When W3Ge2 in P4/mbm, No. 127 is calculated with r2SCAN, the mean atomic volume is 15.3 Å^3/atom.

When Ag2InSbO6 in Ibca is calculated with r2SCAN+rVV10, the mean atomic volume is 13.0 Å^3/atom.

We ran r2SCAN+rVV10 on Ga2Sn2O5 in Cccm, No. 66 and found that its ΔEf is -1.74 eV atom⁻¹.

We ran r2SCAN+rVV10 on Y2Rh3AuZn2(112) in P4/mmm, No. 123 and found that its surface energy γ is 1.46 J m-2.

When BiCoMn2O6 in C2221, No. 20 is calculated with r2SCAN+U+rVV10 (remark: the magnetic order is undecided), the magnetization M is 0.60 μ_B/atom.

When Mg4BAsSe4 in P4/mmm, No. 123 is calculated with r2SCAN+rVV10, the ΔEf is -1.07 eV atom⁻¹.

When nickel beryllide in P213, No. 198 is calculated with r2SCAN, the calculated bandgap is 0.00 eV.

We ran r2SCAN on Ga2SiN3 in P-3m1, No. 164 and found that its ΔEf is -0.70 eV atom⁻¹.

We ran r2SCAN on Ba2Sm2Mn4O11 in Ibam, No. 72 and found that its mass per unit volume is 6.82 g cm⁻³ and its formation energy with respect to competing phases is -6 meV/atom.

We ran r2SCAN on YTiN in P-421m, No. 113 (remark: the magnetic order is undecided) and found that its magnetization M is 0.07 μ_B/atom.

We ran r2SCAN on Ba2CaRuSb3 in P1, No. 1 and found that its mean atomic volume is 33.0 Å^3/atom.

When In7Ge3 in P21/m, No. 11 is calculated with r2SCAN, the magnetization M is 0.00 μ_B/atom.